zirconium germanate (space group P21/c) | GGA-PBE | E_f -2.4 eV/atom
Ge4 Si7 Sn1 (space group Cm) | GGA-PBEsol | E_f 0.1 eV/atom
manganese disulfide (space group Pnma) | LDA (remark: doubtful: it includes the strain energy of another functional's geometry) | E_f -0.7 eV/atom [lab value: MnS2 (hauserite, Pa-3): formation enthalpy = -223.8 kJ/mol (298.15 K)]
Fe1 Ni2 Pt2 (space group Imm2) | GGA-PBEsol | E_f -0.1 eV/atom
ordered Ba0.5Sr0.5TiO3 (space group P4/mmm) | LDA | E_f -3.6 eV/atom
Bi1 Nb1 O6 Pb2 (space group Amm2) | r²SCAN | E_f -1.8 eV/atom
Mn1 Te2 Zn1 (space group R3m) | SevenNet-0 (machine-learned potential) (remark: not the ground state) | E_f -0.3 eV/atom
Bi2 Ge1 S2 Te2 (space group R3m) | vdW-DF-cx (remark: doubtful: it includes the strain energy of another functional's geometry) | E_f -0.3 eV/atom